DFT results

When a sheet of 1T-hafnium diselenide (2-layer stack) is calculated with PET-OMAD-S+D3(BJ) (machine-learned potential), the cleavage energy is 0.75 J/m2.

We ran r2SCAN+rVV10 on C54 titanium digermanide (010) (8.5 Å slab) and found that its work function is 4.55 eV.

When Ba<sub>4</sub>Sr (100) (#87) (16.2 Å slab) is calculated with DFT-PBEsol, the surface energy is 0.39 J/m2.

When a sheet of MoTe<sub>4</sub>W (#51) (1 layer thick) is calculated with DFT-PBEsol, the theoretical smallest direct gap is 1.083 eV.

We ran DFT-PBE on a C dopant on a N site (C<sub>N</sub>) in ε-triiron nitride (25% C-doped) and found that its density of states within about 0.4 eV of the Fermi level is 0.787 states/eV per atom, its spin polarisation near the Fermi level is -36.82 %, its net spin moment of the cell is 24.47 μB and its largest spin moment on one atom is 2.070 μB.

When Ga2SeS (P-6m2) is calculated with PET-OMat-S+D3(BJ) (machine-learned potential), the energy of formation is -0.63 eV/atom.

When a Nb dopant on a W site (Nb<sub>W</sub>) in MoS<sub>2</sub>Se<sub>2</sub>W (#164) (1 in every 6 substituted) is calculated with vdW-DF-C09 (remark: doubtful: it includes the strain energy of another functional's geometry), the substitution energy is -1.09 eV.

When zirconium disilicide (#63) is calculated with LAK, the density of states within about 0.4 eV of the Fermi level is 0.220 states/eV per atom.

When 4H-germanium (0001) (H-passivated thin film, t = 6.6 Å) is calculated with r2SCAN+D3(BJ), the ionization energy is 4.70 eV.

When BiNbO<sub>8</sub>Si<sub>2</sub> (#119) is calculated with DFT-r2SCAN, the mean electron mass is 1.56 m_e.

When LiTaO3 (C2/m) is calculated with DFT-HSE06, the theoretical band gap is 5.78 eV. Measurements on LiTaO3 (R3c) find a band gap of 4.6 eV.

We ran vdW-DF-C09 on the (100) surface of AgIn (C2/m) (4.9 Å film) and found that its surface energy is 0.83 J/m2.

We ran DFT-r2SCAN on CuFeNi (11-20) (#156) (6.2 Å slab) and found that its work function is 4.23 eV.

We ran rev-vdW-DF2 on MoTaV<sub>4</sub> (#216) (remark: doubtful: the average over energy may be far from the value at the Fermi level itself, and can even change the other way) and found that its density of states within about 0.4 eV of the Fermi level is 0.698 states/eV per atom.

We ran DFT-PBEsol on BaMoS<sub>3</sub> (10-10) (#194) (11.5 Å slab) and found that its net moment is 0.25 μB/atom.

When the (110) surface of L10 CuNi (P4/mmm) (15.7 Å film) is calculated with rev-vdW-DF2 (remark: doubtful: it includes the strain energy of another functional's geometry), the surface energy is 2.17 J/m2.

We ran DFT (LDA) on a Sb dopant on a Ge site (Sb<sub>Ge</sub>) in Fe<sub>2</sub>GeO<sub>4</sub> (#141) (1 in every 4 substituted) and found that its substitution energy is 1.87 eV.

When GeSc2SeS3 (Imm2) is calculated with DFT-PBE, the hole mass (harmonic mean over directions) is 0.208 m_e and the energy of mixing from GeSc2Se4 and GeSc2S4 in the I-4m2 structure is 17.98 meV/atom.

When a neutral O vacancy (site 4 of 4) in BaSrTi2O6 (P4mm) (30-atom cell) is calculated with DFT-PBEsol (remark: doubtful: the moment doesn't fit the electron count, so bands are partly filled on this k-mesh), the net spin moment of the cell is 1.069 μB and the largest spin moment on one atom is 0.117 μB.

We ran DFT-PBE on a Ta dopant on a Ti site (Ta<sub>Ti</sub>) in PtSiTi (#119) (ε<sub>biaxial</sub> = -0.8%, strain plane (001) in the ordered-cell basis, Ta doping level 6.25%) and found that its lattice constant a is 4.138 Å, its lattice constant c is 5.966 Å, its mean distance from the doped site to its 4 nearest neighbours is 2.561 Å and its change in volume per atom is 0.253 %.

When sphalerite (zinc sulfide) is calculated with DFT-PBEsol, the static permittivity is 9.0. In experiments on it, the static permittivity is 8.5 (zincblende).

We ran DFT (LDA) on a neutral missing Si atom (V<sub>Si</sub>) (next to 3 C) in CGeSi<sub>2</sub> (#156) (simulation box of 32 atoms) (remark: doubtful) and found that its density of states within about 0.4 eV of the Fermi level is 0.146 states/eV per atom.

We ran DFT (LDA) on sodium chloride (110) (11.9 Å slab) and found that its theoretical band gap is 4.17 eV. Experiment gives bulk NaCl (NaCl structure, Fm-3m) a band gap of 8.6 eV.

When HfN<sub>3</sub>NbZr (100) (#11) (16.7 Å slab) is calculated with MACE-MPA-0 (machine-learned potential), the surface energy is 2.23 J/m2.